Crystal & Symmetry & System & Functional & Result \\
\hline
Fr$_2$PoO$_3$ & P2$_1$/c & - & r2SCAN & net magnetic moment 0.00 μB/atom \\
LiLaPd2 & Fm-3m & - & PBEsol & net magnetic moment 0.00 μB/atom \\
Li$_3$Ge$_2$Cl$_7$ & P1 & - & PBEsol & static dielectric constant 19.4 \\
LaMgO(BO$_3$) & Pnma & - & HSE06 & static dielectric constant 14.4 \\
RbTiIO$_6$ & P312 & - & r2SCAN & net magnetic moment 0.00 μB/atom \\
TiTcRuSb & P4$_2$/mmc & - & r2SCAN+rVV10 & formation energy -0.55 eV/atom \\
Ta$_2$BBr$_2$ & P$\bar{3}$m1 & - & r2SCAN+rVV10, from the Fermi surface & mean plasma frequency 3.96 eV \\
SrAu4Zn & Cmmm & - & r2SCAN+rVV10 & net magnetic moment 0.00 μB/atom \\
KCuH$_2$ & R$\bar{3}$m & - & HSE06 & calculated least direct gap 3.37 eV \\
ZnBe$_3$Se$_4$ & I$\bar{4}$2m & temperature: 300, bands: hse06, carriers: holes, doping: 19 & derived from HSE06 and from r2SCAN's bands fitted to HSE06's (with spin-orbit coupling) & calculated band gap with spin-orbit coupling 3.39 eV \\
Cs$_2$AlBrF$_4$ & P4/mmm & - & the Bethe-Salpeter equation (on r2SCAN's bands) & binding energy of the lowest singlet exciton by the Bethe-Salpeter equation 0.902 eV; height of the first bright exciton above the lowest singlet 0.000 meV; total oscillator strength of the first bright exciton 0.65 per nm³; height of the lowest singlet exciton above the lowest triplet 59.6 meV \\
Th$_2$Co$_2$Sn & Cmmm & - & r2SCAN & calculated band gap 0.00 eV \\
LiLa4CuO8 & Cmmm & - & HSE06 & net magnetic moment 0.00 μB/atom \\
Pt$_3$CuAl$_8$ & Pm$\bar{3}$m & - & r2SCAN, for the best-conducting or the mean polarisation & energy of the lowest plasmon for the best-conducting or the mean polarisation 2.83 eV \\
ZrVO$_3$(PO$_4$) & R$\bar{3}$ & - & a learned potential, harmonic, on a structure that the potential relaxed and DFT didn't & lowest optical phonon at Γ (negative if imaginary) by a learned potential 45 cm⁻¹; highest phonon at Γ without the LO shift by a learned potential 1182 cm⁻¹; lowest phonon among the waves that double the cell (negative if imaginary) by a learned potential -15 cm⁻¹; top of the phonon spectrum by a learned potential 1280 cm⁻¹ \\
CsNbWO$_6$ & Imma & - & HSE06 & net magnetic moment 0.00 μB/atom \\